First-principles data

| compound | symmetry | case | method | remark | result |
|---|---|---|---|---|---|
| AlInP2 | No. 115 | point defect Mg_Al | r2SCAN with HSE06 band edges | may be too deep; only probably shallow; this method missed its lab check | transition level ε(-/0) measured from the VBM 0.07 eV; transition level ε(-/0) measured down from the CBM 2.20 eV |
| gas-phase ligand exchange between WH2Cl3 and SiH4 to form WH3Cl2 and SiH3Cl | - | - | transition-state theory with Eckart tunneling on PW6B95-D3(BJ)//ωB97X-D3(BJ) | not checked against measurements; a structure keeps a stray imaginary mode; strong spin-orbit coupling is left out | log₁₀ of the second-order rate constant (cm³ molecule⁻¹ s⁻¹) in the infinite-pressure limit at 100 °C -21.5; log₁₀ of the second-order rate constant (cm³ molecule⁻¹ s⁻¹) in the infinite-pressure limit at 200 °C -20.0; log₁₀ of the second-order rate constant (cm³ molecule⁻¹ s⁻¹) in the infinite-pressure limit at 300 °C -18.9; log₁₀ of the second-order rate constant (cm³ molecule⁻¹ s⁻¹) in the infinite-pressure limit at 400 °C -18.2 |
| CH3 adsorbate on Al-terminated RuAl(100) bearing 13.0 F atoms nm⁻² | - | supercell area of 1.07 nm² | r2SCAN+rVV10//rev-vdW-DF2 | the same calculation in rev-vdW-DF2 missed its lab check on clean surfaces; the surface itself rearranges; the layer rearranges into a higher form than its reference, and a lower one may exist | binding energy to the surface (negative if bound) -1.38 eV; adsorption energy difference from the bare surface (positive if weaker) 0.75 eV |
| otherwise clean Si(001)-2×1, with its top layer of Ge | - | band of the symmetric Ge-Si stretch of SiH2 bonded to two Ge (one mode per cell) at the reacting site before the step SiH2* → SiH* + H* (bridging neighbouring atoms of two dimers in one row (Ge and Ge)), 2.4 nm² surface cell | r2SCAN+rVV10 | not checked against measurements; less sure, as it couples to atoms that were held | integrated IR absorption intensity per cell, polarised along the surface normal 0.2 km/mol |
| amorphous oxide of Ga and Zn in the atomic ratio 1:5 | - | O atom (bonded to 1 Ga and 3 Zn; 2.66 Å from the defect) at an O vacancy (charge +2; the missing O was bonded to 1 Ga and 3 Zn; nearest metals Ga at 2.0 Å, Zn at 2.1 Å, Zn at 2.6 Å, Zn at 2.7 Å and Ga at 3.2 Å) | r2SCAN | not checked against measurements; a learned potential made the glass; without the cell's charged background, about 0.2 eV higher per unit of positive charge; with the core hole its sign may differ | initial-state O 1s core-level shift (CLS) from the mean O binding energy in the defect-free film 0.97 eV; O 1s binding energy shift in the initial-state approximation, relative to the same atom without the defect 0.79 eV |
| wurtzite gallium nitride | - | point defect Ce_Ga, q = +1 | HSE06 | - | on-site force constant of Ce along the softest direction 16.8 eV/Å²; intermediate principal on-site spring constant k_mid of cerium 20.2 eV/Å²; on-site force constant of Ce along the stiffest direction 20.2 eV/Å² |
| quartz (silica) | No. 154 | S_O–P_Si complex, charge 0, spin 1/2, about C1 symmetry, nucleus: Si with 4 O at 1.61 to 1.63 Å, 3.09 Å from the atom with the most spin | PBEsol on HSE06 geometries | this charge is never the stable one; the isotropic part lacks core polarization | ²⁹Si isotropic hyperfine coupling constant -21.9 MHz; A_dip(²⁹Si) (A∥ = A_iso + 2A_dip) -1.09 MHz |
| HZO | No. 7 | Sc_Hf–Mg_Hf complex, polar orthorhombic phase, Hf and Zr in alternate (001) planes, charge -1, atom: O with 1 O at 1.50 Å, 1 Sc at 2.17 Å, 1 Mg at 2.29 Å and 2 Zr at 2.31 to 2.85 Å, 2.2 Å from the defect | HSE06 ΔSCF on r2SCAN geometries | such values missed their lab check | O 1s core-level shift relative to the same site in the perfect crystal 2.18 eV; O 1s core-level binding energy shift relative to the average over O sites in the perfect crystal 1.94 eV |
| W on Si's site near the interface of SiO2 on Si3N4 | - | 1.2 Å into the amorphous SiO2 from interface 2, at a site bonded to 1 N + 3 O | HSE06 | one site in one model | net spin moment of the cell at charge +2 0.00 μ_B; closest-neighbor bond length of the W atom, to O, charge state +2 1.762 Å; IAO partial charge on W (charge state +2) 2.01 e |
| tungsten carbide | No. 187 | B trapped at a vacancy of W, B coordination: 2 C, incl. E_f(V_W) vs. elemental W, B source: B2H6, H2 released | r2SCAN | not checked against measurements | solution energy E_sol excluding zero-point energy 5.52 eV; heat of solution with zero-point correction 5.20 eV |
| monoclinic gallium oxide | - | Zn_Ga–N_O complex, charge +2, spin 1, on the Ga site with 4 O at a mean 1.84 Å and the O site with 3 Ga at a mean 1.91 Å, about C1 symmetry, nucleus: Ga with 5 O at 1.89 to 2.05 Å, 3.05 Å from the atom with the most spin | PBEsol on HSE06 geometries | the ground state is unsure | ⁶⁹Ga quadrupole coupling constant 26.6 MHz; N↑ − N↓ in the atom's Voronoi cell 0.011 electrons |
| amorphous 3:1:1 indium-gallium-zinc oxide | - | O atom (bonded to 2 In and 1 Ga; 3.92 Å from the defect) at interstitial H (charge -1; as a hydroxyl; nearest metals Zn at 2.3 Å, In at 2.4 Å, In at 2.5 Å, In at 3.0 Å and In at 3.2 Å) | r2SCAN | not checked against measurements; a learned potential made the glass; it may ionize in a larger cell; metals trap two of the electrons, and in HSE06 such forms are almost never as stable as charge +1; without the cell's charged background, about 0.2 eV higher per unit of positive charge; with the core hole its sign may differ | initial-state O 1s core-level shift (CLS) from the mean O binding energy in the defect-free film -0.02 eV; O 1s binding energy shift in the initial-state approximation, relative to the same atom without the defect -0.10 eV |
| a-InGaZnO4 terminated by OH at an areal density of 6.9 nm⁻² | - | band of the bend of OH bonded to Ga (the lower in wavenumber of 2 such; one mode per cell) at the reacting site before the step O-H* + O-AlMe2* → (O)2AlMe* + CH4 (earlier: AlMe3 monomer binds at O-H and loses Me as CH4), 1.2 nm² surface cell | PBEsol | not checked against measurements; one small patch, and a learned potential made the glass; rough, from few k-points | in-plane infrared intensity Ix + Iy per cell 200 km/mol |
| tungsten | No. 229 | randomly placed Cr atoms on W sites, defect-to-lattice-site ratio 6.0:100 | PBEsol | - | typical nearest-neighbor distance d(Cr–Cr) 3.18 Å; typical separation of Cr from its nearest W neighbour 2.66 Å; typical nearest-neighbor distance d(W–W) 2.69 Å |
| Co | Fm-3m | Hf on Co's site | PBEsol | - | local magnetic moment on the solute atom -0.3 μ_B; ΔM_tot (defective minus pristine cell) -5.1 μ_B |
| In2O3 in the amorphous state | - | O atom (bonded to 4 In at 2.10 to 2.30 Å) (the lower in coupling of 2 such), non-defective cell, melt-quench realization 5 | HSE06 on r2SCAN geometries | such values missed their lab check; a learned potential made the glass; the sign means little, as η is near 1 | oxygen-17 quadrupolar coupling C_Q -2.17 MHz |
| Zn2SnO4 (P4122), with 12.5% of Sn replaced by Ta (1.5 × 10^21 cm^-3) | - | periodic array of neutral dopants, at the undoped r2SCAN lattice, site symmetry 2 | r2SCAN | not checked against measurements | mean radius R1 of the first coordination shell of Ta 2.009 Å; length of the shortest bond to tantalum 1.919 Å; longest bond length around Ta 2.106 Å; deviation of the tantalum position from the ideal site 0.08 Å; average first-shell distance around the replaced atom in the undoped lattice 2.076 Å |
| amorphous 1:4:1 indium-gallium-zinc oxide | - | O atom (bonded to 1 In, 1 Ga and 1 Zn; 3.03 Å from the defect) at an O vacancy (charge +2; the missing O was bonded to 3 Ga; nearest metals Ga at 1.7 Å, Ga at 2.3 Å, Ga at 2.3 Å, Ga at 3.4 Å and Ga at 3.6 Å) | r2SCAN | such values missed their lab check; a learned potential made the glass | oxygen-17 quadrupolar coupling C_Q 4.92 MHz; EFG asymmetry parameter η 0.56 |
| Ar/SiO2 (one atom on a pristine free-standing hexagonal bilayer) | - | in its energy well inside the pore | r2SCAN+rVV10 | - | pore widening as mean in-plane displacement of the nearest O atoms away from the guest 0.01 Å; pore widening as mean in-plane displacement of the nearest Si atoms away from the guest 0.01 Å |
| gaseous Cu(hfac)2⁺ | - | triplet, cation of: bis(hexafluoroacetylacetonato)copper | ωB97M-V//ωB97X-D3(BJ) | the singlet is spin-contaminated, so the true gap is probably about twice this; a ground state's spin is unsure | singlet–triplet splitting ΔEST (singlet minus triplet, no ZPE) 0.02 eV |
| cadmium telluride | No. 216 | interstitial Na at the Cd core of the 30° Shockley partial, Burgers vector 1/6⟨112⟩, line along ⟨110⟩, glide plane (111), core structure: glide set, unreconstructed, one defect per 18.5 Å of line | HSE06 on r2SCAN geometries | not checked against measurements | stable q (core site, EF − EV = Eg/2) 1 e; most stable charge state in the bulk with the Fermi level at mid-gap 1 e |
| Au substituting for Ta in amorphous Ni50Ta50 | - | arithmetic mean over sites | PBEsol on r2SCAN geometries | not checked against measurements; a learned potential made the glass; only 2 sites gave a value | substitution energy relative to bulk Au and bulk Ta -0.10 eV |
| ZB gallium arsenide | - | V_Ga–Zn_Ga complex, net magnetization 1 μB (q = -1), 0 μB (q = -2) | HISS | the same atoms are lower as another defect; the spin is unsure; the pair isn't bound at some charges; from an extrapolated curve; such barriers missed their lab check, and real ones can be far lower | classical barrier for electron capture at charge state -1 (configuration-coordinate diagram) 0.36 eV |
| 2H-aluminum nitride | - | point defect C_N, charge state +5, C relaxed off-center, resembling an interstitial–vacancy pair | r2SCAN | - | shortest C–N distance among the neighbors of C and of its initial site 1.20 Å; stretching constant k(C–N) for the nearest N among atoms neighboring C or its starting site 84.4 eV/Å²; shortest C–Al distance among the neighbors of C and of its initial site 2.00 Å; stretching constant k(C–Al) for the nearest Al among atoms neighboring C or its starting site 8.3 eV/Å²; carbon–aluminum separation (2nd closest Al atom neighbouring C or its initial position) 2.38 Å; C–Al stretching force constant for the 2nd nearest Al atom among the neighbors of C and of its initial site 3.4 eV/Å² |